Q: What does rev-vdW-DF2 give for the band of the bend of OH bonded to Ru (one mode per cell) at the reacting site after the step O-Ru(C5H5)* + H2O + H2O → O-Ru(OH)* + CpH + H2O (earlier: RuCp2 binds at O-H and loses Cp as CpH) on α-cristobalite SiO2(101) with 4.9 single silanols per nm² (1.6 nm² cell) (remark: not checked against measurements; the product may have lower forms)?
A: The out-of-plane IR intensity per cell is 9.0 km/mol.

Task: estimate the GGA-PBEsol result for the band of the symmetric N-H stretch of hydrogen-bonded NH2 bonded to Si (2 modes per cell) at the reacting site before the step N-H* + SiMe3(NMe2) → N-SiMe3* + HNMe2 on β-Si3N4(10-10) with 4.5 NH2 and 4.5 NH per nm² (1.3 nm² cell) (remark: not checked against measurements).
Answer: out-of-plane IR intensity per cell 4.2 km/mol

Q: What does r²SCAN+rVV10 give for the band of the antisymmetric deformation of SiH3 bonded to Sn (2 modes per cell) at the reacting site after the step SiH4(g) → SiH3* + H* (at the two atoms of one dimer (bare Si and bare Sn)) on bare Si(001)-2×1 (computational cell 2.4 nm² in area) (remark: not checked against measurements; the product may have lower forms)?
A: The out-of-plane IR intensity per cell is 6.9 km/mol.